DFT results

[r2SCAN] Mg7SnTe8 (F-43m, #216): bulk modulus B = 35 GPa
[r2SCAN+rVV10] InAlO3 (Pnma): bulk modulus B = 166 GPa
[r2SCAN+rVV10] K2HgGeSe4 (I-42m): bulk modulus B = 27 GPa
[r2SCAN] CoPt8 (I4/mmm, #139): bulk modulus B = 260 GPa
[r2SCAN] perovskite BiInO3 (Pna21, #33): bulk modulus B = 105 GPa
[r2SCAN] NbGa2 (Pnma): bulk modulus B = 143 GPa
[r2SCAN] Na2O4Po (Pbcn, #60): bulk modulus B = 63 GPa
[r2SCAN] Ta2MnAl3 (P63/mmc): bulk modulus B = 161 GPa